Computed values

orthorhombic Al4 Nb1 Ni2 Ru3 (Amm2) by SevenNet-0 (machine-learned potential) -> mean atomic volume 13.6 Å³/atom
cubic Mn1 Ta2 W1 (Fm-3m) by PET-OMat-S (machine-learned potential) -> mean atomic volume 15.8 Å³/atom